According to r2SCAN+rVV10, the reaction Hf(NMe2)4 → C8H23HfN4* + H* (by C-H scission; Hf(NMe2)4 = tetrakis(dimethylamido)hafnium) on clean molybdenum (110) surface (1.12 nm² supercell) has a transition-state Bader charge of the reacting Mo atom of 0.18 e, a transition-state Bader charge of the reacting C atom of 0.17 e and a transition-state Bader charge of the reacting H atom of -0.18 e.